At the PBEsol level, tetragonal HgTe2Zn (I-42d, #122) (pressure: 4.5 GPa) shows a volume of 29 Å³/atom.
According to HISS, RhAu (I41/amd) (on the lattice of RhPt) has a net magnetic moment of 0.7 μB/atom.
According to SevenNet-l3i5+D3(BJ) (machine-learned potential), LiSrSb (P63/mmc) (remark: without LO-TO splitting) has a highest zone-center phonon frequency of 347 cm-1.
According to r2SCAN, VBiTe (Pmn21) (remark: not the ground state) has a lowest optical phonon at the zone centre (negative if imaginary) of 48.46 cm⁻¹.
At the SevenNet-l3i5+D3(BJ) (machine-learned potential) level, rhombohedral GaIn4P2Sb3 (R3m, #160) shows a bulk modulus of 47 GPa.
According to r2SCAN, rhombohedral BiGaMg2O6 (R3, #146) ((10-10) in-plane biaxial strain of -4.5%, no out-of-plane cell relaxation) has an energy relative to the unstrained cell of 58.01 meV/atom and a mean in-plane stress, positive in tension of -20.77 GPa.
At the rev-vdW-DF2 level, CGaZr2 MAX phase shows a density of states within about 0.2 eV of the Fermi level of 0.372 states/eV per atom.
At the HISS+SOC level, cubic TiAl3 (titanium trialuminide) (Pm-3m, #221) (lattice fixed to that of TiRu3) (remark: without LO-TO splitting) shows a highest zone-center phonon frequency of 439 cm-1.
According to r2SCAN, LaLiO2 (P63/mmc) (remark: without LO-TO splitting) has a highest zone-center phonon frequency of 866 cm-1.
According to r2SCAN, orthorhombic Au6Ga3Nb2Ta (Cmmm, #65) has a lattice constant a of 4.206 Å, a lattice constant b of 12.60 Å, a lattice constant c of 7.741 Å, a density of 14.23 g/cm³ and a mean distance to the nearest neighbour of 2.839 Å.
According to r²SCAN+rVV10, orthorhombic GeNiPtSi (Pmn21, #31) has a volume of 14 Å³/atom.
At the r2SCAN level, monoclinic AuI2In (C2/m, #12) shows a lattice constant a of 10.64 Å, a lattice constant b of 6.165 Å, a lattice constant c of 5.871 Å, a density of 5.831 g/cm³, a mean distance to the nearest neighbour of 2.683 Å and a β of the conventional cell of 123.2 °.